Computed values

Calculations on Sr2RhZn4Ga3 (space group P-4m2) with DFT (r2SCAN) yield an E_form of -0.39 eV per atom.
Calculations on Ca5Ag2Bi (space group I4/mcm) with DFT (r2SCAN) yield an E_form of -0.49 eV per atom.
Calculations on Ba3Mn2S7 (space group I4/mmm) with DFT (r2SCAN) yield an E_form of -1.56 eV per atom.
Calculations on Mn2Co3Ga (space group P-3m1) with DFT (r2SCAN) yield an E_form of -0.19 eV per atom.
With DFT (r2SCAN), we obtain for MnCuAu2 (space group Fm-3m) an E_form of -0.19 eV per atom.
Calculations on La4CmN5 (space group I4) with DFT (r2SCAN) yield an E_form of -1.53 eV per atom.
With DFT (r2SCAN), we obtain for Nb2N3 (space group Pnma) an E_form of -1.13 eV per atom.
Calculations on Y2AuO4 (space group I4/mmm) with DFT (r2SCAN) yield an E_form of -2.63 eV per atom.